DFT results

r²SCAN predicts that Sr2CuZn7 [P-4m2, No. 115] has a N_4d(EF) of Sr in states/(eV·Sr atom) of 0.91, a N_3d(EF) of Cu in states/(eV·Cu atom) of 0.078 and a N_3d(EF) of Zn in states/(eV·Zn atom) of 0.007.
r²SCAN gives V3SiN [Cmcm, No. 63] a mean V Bader volume of 9.8 Å3, a mean Si Bader volume of 17.2 Å3 and a mean N Bader volume of 9.5 Å3.